Simulation summary

Zn$_{6}$SeTe$_{5}$ in Cmmm
functional: hybrid DFT (HSE06)
calculated band gap E$_{g}$: 0.00 eV

Co3PdSi4 in R3
functional: PET-OMat-S (machine-learned potential)
stiffness matrix element C44: 77.16 GPa
VRH Poisson's ratio: 0.318
polycrystalline longitudinal sound velocity: 6.635 km s⁻¹
transverse wave speed c$_{T}$ in a polycrystalline solid: 3.426 km s⁻¹
Debye temperature (elastic): 503.2 K

ordered InGa0.5Al0.5S3 in R3, rhombohedral
functional: DFT-PBE
harmonic mean of the directional hole effective masses: 0.671 mₑ

ZnSnO$_{2}$ in P4/mmm
functional: MACE-MPA-0 (machine-learned potential)
remark: without LO-TO splitting
highest phonon wavenumber at q = 0 (without LO–TO splitting): 177 cm⁻¹

PdLi$_{2}$H$_{4}$ in I4/mmm
functional: DFT (LDA)
harmonic mean of the directional hole effective masses: 1.094 mₑ

MoCaBa$_{2}$O$_{6}$ in Fm$\bar{3}$m, biaxial ε$_{∥}$ = -3%, (001) plane
functional: DFT-PBE
conduction-band effective mass: 0.88 mₑ

Zn$_{3}$Mg$_{4}$O$_{7}$ in Cm
functional: MACE-MPA-0 (machine-learned potential)
volume per atom: 9.9 Å3/atom

HfSnS2Se2 in P3m1, -2.25% uniaxial strain along [11-20], other dimensions held
functional: hybrid DFT (HSE06)
calculated lowest direct band-gap energy E$_{dir}$: 2.047 eV